Calculated properties

| Compound | Symmetry | Case | Method | Outward relaxation of surface Gd atoms relative to the slab center [Å] |
|---|---|---|---|---|
| Gd₆MoO₁₂(213̄4) surface | R3̄ | terminated by GdO₂ over Gd₄MoO₈ | r2SCAN meta-GGA | -0.21 |